compound & space group & theory & remark & result \\
\hline
Rb2CaF4 & I4/mmm & hybrid DFT (HSE06) & - & wavenumber of the most intense infrared band (HSE06) 412 cm-1; HSE06 integrated intensity of the strongest infrared band 436 km/mol per formula unit; ΣI_IR/V (all modes, HSE06) 9.68 km/mol per Å³; strongest IR line intensity normalized to the sum of all IR intensities, calculated with HSE06 32 %; frequency of the highest optical mode at Γ calculated with the HSE06 hybrid functional, neglecting LO–TO splitting 412 cm-1 \\
olivine-type beryllium aluminate & - & hybrid DFT (HSE06) & with a line 89% as strong at 525 cm⁻¹ & wavenumber of the most intense infrared band (HSE06) 498 cm-1 \\